First-principles data

formula & symmetry & case & theory & remark & mean transverse normal strain [%] \\
\hline
ordered Mg$_{0.6}$Zn$_{0.4}$Se & I$\bar{4}$m2, No. 119 & uniaxial [110] strain of +2% & r2SCAN meta-GGA & - & -0.768 \\
Sn$_3$S$_2$Se$_4$ & P3m1, No. 156 & uniaxial [0001] strain of +1% & r2SCAN+D3(BJ) & - & -0.073 \\
MgCd3SeTe3 & P3m1 & +0.75% uniaxial strain along [11-20] & HSE06 hybrid DFT & - & -0.251 \\
GaAlNP & P3m1, No. 156 & uniaxial [0001] strain of +1.5% & r2SCAN meta-GGA & - & -0.361 \\
SrMgAgSn$_2$ & I$\bar{4}$m2, No. 119 & uniaxial [001] strain of +1.5% & r2SCAN meta-GGA & - & -0.389 \\
CaPd$_2$Sn & R$\bar{3}$m, No. 166 & uniaxial [1$\bar{1}$00] strain of +4.5% & r2SCAN meta-GGA & - & -1.797 \\
LaRu$_2$Si$_2$N & I4/mmm, No. 139 & uniaxial [110] strain of -1.5% & r2SCAN meta-GGA & - & 0.451 \\
rocksaline MgMoN$_2$ & - & uniaxial [11$\bar{2}$0] strain of +1.6% & r2SCAN meta-GGA & - & -0.305 \\
Ba$_2$CoGa & R3m, No. 160 & uniaxial [11$\bar{2}$0] strain of -0.5% & r2SCAN meta-GGA & - & 0.209 \\
In3NAsSb & P3m1 & +1% uniaxial strain along [1-100] & r2SCAN meta-GGA & - & -0.362 \\
TeSeO$_6$ & R$\bar{3}$, No. 148 & uniaxial [0001] strain of -1.2% & r2SCAN meta-GGA & - & 0.481 \\
YScAlN$_3$ & P3m1, No. 156 & uniaxial [0001] strain of -2% & DFT (PBEsol) & - & 0.420 \\
AlBAs2 & P-4m2 & -0.8% uniaxial strain along [001] & r2SCAN meta-GGA & - & 0.229 \\
Sr$_2$CoZnO$_2$Se$_2$ & P3m1, No. 156 & uniaxial [11$\bar{2}$0] strain of -1% & HSE06 hybrid DFT & not the ground state & 0.316 \\
Ti$_2$Rh & I4/mmm, No. 139 & uniaxial [001] strain of -3% & r2SCAN meta-GGA & - & 0.877 \\
chalcopyrite AgAlSe$_2$ & - & uniaxial [001] strain of +2% & r2SCAN meta-GGA & - & -0.789 \\
YAlN$_2$ & P3m1, No. 156 & uniaxial [1$\bar{1}$00] strain of +3% & r2SCAN meta-GGA & - & -0.936 \\
CrRh$_2$Sn & I4/mmm, No. 139 & uniaxial [110] strain of -1% & r2SCAN meta-GGA & - & 0.267 \\
ordered Ga$_{0.5}$Al$_{0.5}$Te$_{0.125}$Se$_{0.875}$ & P3m1, No. 156 & uniaxial [11$\bar{2}$0] strain of +2% & r2SCAN+D3(BJ) & - & -0.471 \\
Mg5SSeTe3 & R3m & -1.6% uniaxial strain along [0001] & r2SCAN meta-GGA & - & 0.462 \\
Sn2Ge3S2Se3 & R3m & -2.25% uniaxial strain along [0001] & r2SCAN meta-GGA & - & 0.508 \\
WPt$_5$ & P$\bar{6}$2m, No. 189 & uniaxial [1$\bar{1}$00] strain of +3% & r2SCAN meta-GGA & - & -1.031 \\
CdAs$_2$ & I4$_1$22, No. 98 & uniaxial [001] strain of -1.6% & HSE06 hybrid DFT & - & 0.587 \\
Ba$_2$IrZnN & P4/mmm, No. 123 & uniaxial [110] strain of +1% & r2SCAN meta-GGA & - & -0.349 \\